{"formula": "orthorhombic CuCrO₂", "sg": "Cmcm, no. 63", "xc": "PBEsol+DMFT", "largest paramagnetic-state d-shell local moment at long times [Bohr magnetons]": 2.886, "largest instantaneous d-shell magnetic moment [Bohr magnetons]": 3.037}
{"formula": "Mn2OsSi", "sg": "Pmmm", "case": "+2.4% biaxial strain in the (100) plane", "xc": "PBEsol+DMFT", "largest paramagnetic-state d-shell local moment at long times [Bohr magnetons]": 2.677, "largest instantaneous d-shell magnetic moment [Bohr magnetons]": 3.029}
{"formula": "tetragonal Ti₃Mo₂", "sg": "I4/mmm, no. 139", "xc": "PBEsol+DMFT", "largest paramagnetic-state d-shell local moment at long times [Bohr magnetons]": 0.184, "largest instantaneous d-shell magnetic moment [Bohr magnetons]": 1.764, "ratio of the quasiparticle effective mass to the band mass": 1.168}
{"formula": "tetragonal CoNi₂Ga", "sg": "P4/mmm, no. 123", "case": "-2% strain applied along the [001] axis", "xc": "PBEsol+DMFT", "largest paramagnetic-state d-shell local moment at long times [Bohr magnetons]": 1.248, "largest instantaneous d-shell magnetic moment [Bohr magnetons]": 1.696, "ratio of the quasiparticle effective mass to the band mass": 3.344}
{"formula": "tetragonal MgCo₂P₂", "sg": "I4/mmm, no. 139", "xc": "PBEsol+DMFT", "largest paramagnetic-state d-shell local moment at long times [Bohr magnetons]": 0.161, "largest instantaneous d-shell magnetic moment [Bohr magnetons]": 1.338, "ratio of the quasiparticle effective mass to the band mass": 1.314}
{"formula": "Mn3Ag3O4", "sg": "R-3m", "xc": "PBEsol+DMFT", "remark": "not the ground state", "largest paramagnetic-state d-shell local moment at long times [Bohr magnetons]": 4.642, "largest instantaneous d-shell magnetic moment [Bohr magnetons]": 4.682}
{"formula": "orthorhombic TiMoSi₂", "sg": "Pmn2₁, no. 31", "xc": "PBEsol+DMFT", "largest paramagnetic-state d-shell local moment at long times [Bohr magnetons]": 0.151, "largest instantaneous d-shell magnetic moment [Bohr magnetons]": 1.716, "ratio of the quasiparticle effective mass to the band mass": 1.149}
{"formula": "orthorhombic SrPdPt₂O₆", "sg": "Cmmm, no. 65", "case": "+3% biaxial strain parallel to (100)", "xc": "PBEsol+DMFT", "largest paramagnetic-state d-shell local moment at long times [Bohr magnetons]": 0.023, "largest instantaneous d-shell magnetic moment [Bohr magnetons]": 0.852}
{"formula": "cubic RuPdSi", "sg": "F4̄3m, no. 216", "xc": "PBEsol+DMFT", "largest paramagnetic-state d-shell local moment at long times [Bohr magnetons]": 0.131, "largest instantaneous d-shell magnetic moment [Bohr magnetons]": 1.460, "ratio of the quasiparticle effective mass to the band mass": 1.161}
{"formula": "MgTiPdIn", "sg": "F-43m", "xc": "PBEsol+DMFT", "largest paramagnetic-state d-shell local moment at long times [Bohr magnetons]": 0.301, "largest instantaneous d-shell magnetic moment [Bohr magnetons]": 1.738, "ratio of the quasiparticle effective mass to the band mass": 1.244}
{"formula": "Nb2GaC MAX phase", "sg": "P63/mmc", "case": "-1.2% biaxial strain in the (11-20) plane", "xc": "PBEsol+DMFT", "largest paramagnetic-state d-shell local moment at long times [Bohr magnetons]": 0.083, "largest instantaneous d-shell magnetic moment [Bohr magnetons]": 1.693, "ratio of the quasiparticle effective mass to the band mass": 1.081}
{"formula": "cubic ordered Hf₀.₅Zr₀.₅Cr₂", "sg": "F4̄3m, no. 216", "xc": "PBEsol+DMFT", "largest paramagnetic-state d-shell local moment at long times [Bohr magnetons]": 0.146, "largest instantaneous d-shell magnetic moment [Bohr magnetons]": 2.064, "ratio of the quasiparticle effective mass to the band mass": 1.242}